Computed values

[r²SCAN+rVV10] MgO(100) surface, no adsorbates or surface termination groups, reaction AlMe3 → AlMe2* + Me* (dissociative adsorption), 1.41 nm² supercell: Al-O bond length of the newly formed bond in the product = 1.88 Å, C-Mg bond length of the newly formed bond in the product = 2.16 Å